According to MS2, WCl4 (C2/m) has a spin moment of W of 0.00 μB.